Simulation summary

Crystal	Space group	Functional	Result
Na2AgAs	Cmcm, no. 63	r2SCAN+rVV10	density 4.27 g/cm³; energy above competing phases -50 meV/atom; cohesive energy 2.57 eV/atom
PbLaYO2	C2/m, no. 12	r2SCAN+rVV10	net magnetic moment 0.00 μB per atom
CoTeCl	C2/m, no. 12	hybrid DFT (HSE06)	computed band gap 1.60 eV
elpasolite Cs2KLuF6	-	r2SCAN, of the electrons alone, at long wavelengths	refractive index 1.471; birefringence 0.000